{"compound": "Ag2Y2Te3Se", "space_group": "Cm", "method": "HSE06+SOC", "intrinsic Seebeck coefficient along the direction of highest electrical conductivity at 600 K [uV/K]": -163}
{"compound": "Mg5SrSb4", "space_group": "P-3m1", "method": "HSE06+SOC", "thermoelectric power of the undoped crystal parallel to the a axis at 600 K [uV/K]": -473, "intrinsic Seebeck coefficient along the c axis at 600 K [uV/K]": 498, "intrinsic Seebeck coefficient along the c axis at 900 K [uV/K]": 352}
{"compound": "TaCu2AgS4", "space_group": "P-42m", "method": "r²SCAN+SOC", "thermoelectric power of the undoped crystal parallel to the a axis at 900 K [uV/K]": 70}
{"compound": "Bi3AsSe3", "space_group": "P2_1/m", "method": "r²SCAN+SOC", "remark": "The undoped crystal's own electrons and holes change the coefficient by 10 μV/K or more up to 10¹⁹ per cm³ at 300 K, up to 10²⁰ at 600 K and up to 10²⁰ at 900 K, and the second set's often at heavier doping and lower temperature too. Those values, of which some even have their sign reversed, hang on the gap, and on giving electrons and holes the same relaxation time. r2SCAN usually makes a gap too narrow. HSE06 gives these bands a gap of 0.04 eV", "Seebeck coefficient S of the undoped material at 900 K [uV/K]": -54}
{"compound": "Sn3Sr5", "space_group": "I4/mcm", "method": "r²SCAN+SOC", "remark": "The undoped crystal's own electrons and holes change the coefficient by 10 μV/K or more up to 10²¹ per cm³ at 300 K, up to 10²¹ at 600 K and up to 10²¹ at 900 K, and the second set's often at heavier doping and lower temperature too. Those values, of which some even have their sign reversed, hang on the overlap, and on giving electrons and holes the same relaxation time. r2SCAN can close a real gap. HSE06 gives these bands no gap", "intrinsic Seebeck coefficient along the c axis at 900 K [uV/K]": 6}
{"compound": "hexagonal gallium telluride", "method": "HSE06+SOC", "Seebeck coefficient S of the undoped material at 900 K [uV/K]": -71}
{"compound": "In2CuAsS2", "space_group": "I-4m2", "method": "HSE06+SOC", "thermoelectric power of the undoped crystal parallel to the a axis at 600 K [uV/K]": -382, "thermoelectric power of the undoped crystal parallel to the a axis at 900 K [uV/K]": -242, "intrinsic Seebeck coefficient along the c axis at 600 K [uV/K]": -430, "intrinsic Seebeck coefficient along the c axis at 900 K [uV/K]": -288}
{"compound": "naldrettite (Pd2Sb)", "method": "r²SCAN+SOC", "remark": "The undoped crystal's own electrons and holes change the coefficient by 10 μV/K or more up to 10²¹ per cm³ at 300 K, up to 10²¹ at 600 K and up to 10²¹ at 900 K, and the second set's often at heavier doping and lower temperature too. Those values, of which some even have their sign reversed, hang on the overlap, and on giving electrons and holes the same relaxation time. HSE06 gives these bands no gap", "Seebeck coefficient S of the undoped material at 300 K [uV/K]": -1, "Seebeck coefficient S of the undoped material at 900 K [uV/K]": 8}